Compound & System & Method & Remark & Integrated IR absorption intensity per cell, polarised along the surface normal [km/mol] \\
\hline
amorphous SiO2 with 4.1 OH per nm² & band of the bend of OH bonded to Si (the highest in wavenumber of 3 such; one mode per cell) at the reacting site after the step O-H* + SiMe3Cl → O-SiMe3* + HCl, 1.5 nm² cell & r2SCAN+rVV10 & not checked against measurements; one small patch, and a learned potential made the glass; the product may have lower forms & 48 \\
Si(001)-(2×1):H surface (termination intact outside the sites involved) & band of the Ge-Si stretch of SiH3 bonded to Ge (mixed with the motion of the slab's own bonds; one mode per cell) at the reacting site after the step SiH3Cl(g) → SiH3* + Cl* (at the two atoms of one dimer (bare Ge and bare Ge)), 2.4 nm² cell & r2SCAN+rVV10 & not checked against measurements; this method's intensities are noisy on Si and Ge, and weak ones by twofold or more; the product may have lower forms & 0.2 \\